Calculated properties

AlN (aluminium nitride), point defect Co_Al, spin-1 center in the -2 charge state, symmetry close to C1
functional: DD-PBE0 on HSE06 geometries
net spin on all the Al atoms: -0.01 electrons
net spin on all the Co atoms: 1.94 electrons
net spin on all the N atoms: 0.07 electrons

thermal ALD of NiAl on Al/Ni-terminated NiAl(110) from Ni(CO)4, then Al(N(CH3)2)3, then H2, doses: 10 Pa for 2 s then 100 Pa for 10 s then 100 Pa for 10 s, with 5 s purges
functional: a mean-field microkinetic model on optB88-vdW//rev-vdW-DF2 (worse than guessing on published processes)
remark: this model missed its lab check; growth from the precursor alone may be false; the model has no sink for the precursor's carbon, so any that stays limits growth; unlimited, CVD-like growth from an endless supply of gas, off the film's composition, with solid C favoured
net Al growth per cycle (100 °C): 0.040 atoms/nm²
net Ni growth per cycle (100 °C): 11 atoms/nm²
net Ni growth per cycle (200 °C): 8100 atoms/nm²
net Ni growth per cycle (300 °C): 170000 atoms/nm²

BN (boron nitride) [F4̄3m], B PKA, primary knock-on atom with 4 bonds to N, initial velocity along [0.27 -0.77 1], 48° from head-on with a bonded neighbor, aimed 0.6 Å wide of the B atom 2.5 Å ahead, 184-atom system at 0 K
functional: r2SCAN molecular dynamics
remark: not checked against measurements
threshold displacement energy (for any lasting damage): 112 eV
threshold displacement energy (for a Frenkel pair, not necessarily of the struck atom): 112 eV

a-In-Zn-O (cation ratio In:Zn = 1:1), O atom (bonded to 2 In and 2 Zn; 2.98 Å from the defect) at an O vacancy (charge +2; the missing O was bonded to 2 In and 2 Zn; nearest metals In at 2.1 Å, In at 2.2 Å, Zn at 2.4 Å, Zn at 2.7 Å and Zn at 3.3 Å)
functional: HSE06 on r2SCAN geometries
remark: such values missed their lab check; a learned potential made the glass
quadrupole coupling C_Q of ¹⁷O: 2.26 MHz

thermal ALD of CuAl2 on Al/Cu-terminated θ-CuAl2(101) from [Cu(iPr-amd)]2, then Al(CH3)3, then H2, doses: 10 Pa for 2 s then 100 Pa for 10 s then 100 Pa for 10 s, with 5 s purges, iPr-amd: N,N'-diisopropylacetamidinate
functional: a mean-field microkinetic model on r2SCAN+rVV10//rev-vdW-DF2 (worse than guessing on published processes)
remark: this model missed its lab check; growth from the precursor alone may be false; the precursor already loosens a ligand as it lands; the model has no sink for the precursor's carbon, so any that stays limits growth; saturation is unsure, as dense layers rebuild the surface; unlimited, CVD-like growth from an endless supply of gas, off the film's composition; the amount may depend on the film's assumed reach; the co-reactant alone keeps depositing its own metal
net Al growth per cycle (400 °C): 4100 atoms/nm²
net Cu growth per cycle (400 °C): 11000 atoms/nm²

SiH₂I₂(a) → SiHI₂(a) + H(a) on Si-terminated NbSi₂(101̄2) predosed to a coverage of 16.3 F atoms/nm², periodic surface cell of 1.53 square nanometres
functional: harmonic transition-state theory on RPBE//rev-vdW-DF2
remark: the layer has a lower arrangement that the search missed; the surface itself rearranges; the layer rearranges into a higher form than its reference, and a lower one may exist; may include a further rebuilding of the surface; only an estimate, as no saddle converged
log10 of the reaction probability per collision from the gas (300 °C, if the layer doesn't block it): -28.8

amorphous In-Ga-Zn oxide (In:Ga:Zn = 2:1:3), Zn atom (bonded to 4 O at 1.95 to 2.05 Å), defect-free, quenched sample 3
functional: r²SCAN
remark: such values missed their lab check; a learned potential made the glass
quadrupole coupling C_Q of ⁶⁷Zn: -17.4 MHz
field-gradient asymmetry η: 0.64

(2×1)-reconstructed Si(001) slab with the remaining surface sites capped by H atoms, reaction C3H7* → H* + C3H6(g) (β-hydride elimination; the group's β H atom goes to the Si atom that bore the alkyl) at the two atoms of one dimer (Si-C3H7 and Si-H), computational cell spanning 2.36 nm^2
functional: transition-state theory on r2SCAN+rVV10
remark: not checked against measurements
log10 of the rate constant of crossing the barrier in s⁻¹ (400 °C): -9.4
log10 of the rate constant of crossing the barrier in s⁻¹ (600 °C): -4.0
log10 of the rate constant of crossing the barrier in s⁻¹ (800 °C): -0.7
log10 of the rate constant of crossing the barrier in s⁻¹ (1000 °C): 1.6